First-principles data

- Ni-site Ti at the [1-10] symmetric tilt Σ3 (112) grain boundary in CsCl-type NiAl, one solute atom per 0.80 nm²: DFT-PBEsol (remark: not checked against measurements) min E_seg vs. substitutional solute in bulk NiAl (E_seg < 0: segregation favored) -0.67 eV